Computed values

crystal; symmetry; theory; electric field gradient (EFG) Vzz at cobalt nuclei [×10²¹ V/m²]; EFG asymmetry parameter η at the Co site; absolute value of the nuclear quadrupole coupling constant of cobalt [MHz]; Co NQR frequency ν_NQR (highest line) [MHz]
monoclinic CoNa4O3; #9; r²SCAN+U; 3.32; 0.55; 33.7; 7.00